First-principles data

crystal & case & functional & remark & result \\
\hline
hydroxylated α-cristobalite SiO$_2$(101) with 4.9 single silanols per nm² & reaction O-Sn(NMe2)3* + H2O → O-Sn(NMe2)2(OH)* + HNMe2 (co-reactant's ligand exchange; following O-H* + Sn(NMe2)4 → O-Sn(NMe2)3* + HNMe2; the grafted Sn is bonded to one O of the surface), 1.63 nm² slab cell & transition-state theory on ωB97M-V//r²SCAN+rVV10 & r2SCAN+rVV10 missed its lab check on barriers; a barrierless path may exist; a lower path may exist; the products lie above the transition state & log10 of the surface reaction rate constant in s⁻¹, starting from the adsorbed state, at 400 °C 9.7 \\
Si(001) 2x1 (rest of the surface covered with Cl) & reaction Br* + H* → HBr(g) (recombinative desorption) at the two atoms of one dimer (Si-Br and Si-H), periodic cell with a 2.36 nm² cross section & transition-state theory on r²SCAN+rVV10 & this method missed its lab check on barriers; the products lie above the transition state; the saddle may be that of another motion & log₁₀(k/s⁻¹) for barrier crossing at 400 °C -5.4; log₁₀(k/s⁻¹) for barrier crossing at 600 °C -0.9; log₁₀(k/s⁻¹) for barrier crossing at 800 °C 1.9; log₁₀(k/s⁻¹) for barrier crossing at 1000 °C 3.8 \\
hydrogen-passivated (2×1) reconstruction of the silicon (001) surface, outside the reaction site & reaction GeH3* → GeH* + H2(g) (elimination from an adsorbed fragment; the group's H leaves with one of its own H atoms) at the two atoms of one dimer (Ge-GeH3 and Ge-H), 2.36 nm² slab cell & transition-state theory on HSE06-D3(BJ)//r²SCAN+rVV10 & not checked against measurements; a lower path may exist & log10 of the rate constant in s⁻¹ at 400 °C -0.4; log10 of the rate constant in s⁻¹ at 600 °C 2.8; log10 of the rate constant in s⁻¹ at 800 °C 4.8; log10 of the rate constant in s⁻¹ at 1000 °C 6.2 \\